DFT results

HSE06 ΔSCF predicts that an O atom (bonded to 1 Si at 1.66 Å and 1 Hf at 1.98 Å with an angle of 104°; 2.1 Å from the defect's centre; 0.7 Å into the amorphous SiO2 from the interface) at interstitial H (charge -1; 2.3 Å into the amorphous SiO2 from the interface) in a stack of monoclinic HfO2(001) on amorphous SiO2 (remark: atoms' shifts narrowly missed their lab check; one small model of the interface; includes a wider rearrangement of the stack; atoms move off their sites) has a XPS binding-energy shift of O 1s from the same atom's defect-free value of -2.89 eV.

DFT (r2SCAN) predicts that NiSi (MnP-type) (001) plane, Si-terminated, no roughness or adsorbates (termination with the outermost layer 0.59 Å above the (Ni) layer beneath it, 103 Å² surface supercell) (remark: not checked against measurements; the bare face reconstructs in this cell) has a fraction of reflected electrons with conserved in-plane wavevector of 0.86 and an electron interband reflection coefficient of 0.23.

LAK + Boltzmann transport predicts that Si-terminated C49 TiSi2(110) with a flat, clean surface (cut with its top layer 0.50 Å above the next (Ti) layer, primitive surface cell) (remark: the same calculation in r2SCAN missed its lab check on pure metals; a lower electronic state was found but not used) has a drift-momentum loss fraction 1 − p on electron scattering (specular = 0) of 0.915, a resistivity increase due to surface scattering times film thickness, per surface, for thick films, averaged over the direction of current flow of 52.79 μΩ cm nm, a dρ/d(1/t) per surface in the thick-film limit, J ∥ [001] of 25.08 μΩ cm nm, a dρ/d(1/t) per surface in the thick-film limit, J ∥ [1-10] of 80.49 μΩ cm nm, a drift-momentum loss fraction 1 − p on electron scattering, as calculated before relaxation (specular = 0) of 0.911 and an excess resistivity × film thickness per surface, thick-film limit, assuming completely diffuse surface scattering of 57.72 μΩ cm nm.

harmonic transition-state theory on r2SCAN+rVV10//rev-vdW-DF2 predicts that the reaction Al(Me-amd)(CH3)* → Al(Me-amd)* + CH3* on Al-terminated θ-CuAl2(001) precovered with 8.2 N per nm² (1.46 nm² cell, Me-amd: N,N'-dimethylacetamidinate) (remark: the same calculation in rev-vdW-DF2 missed its lab check on clean surfaces' barriers; the surface itself rearranges; the saddle has no imaginary mode on a rigid slab; the search may have missed a lower arrangement of the layer; may include a further rebuilding of the surface) has a lg(k_fwd/s⁻¹) at 200 °C of -3.4, a lg(k_fwd/s⁻¹) at 300 °C of -0.6, a lg(k_fwd/s⁻¹) at 400 °C of 1.3 and a common logarithm of the rate constant of the back reaction in s⁻¹ per site, at 300 °C and unit coverages of 7.0.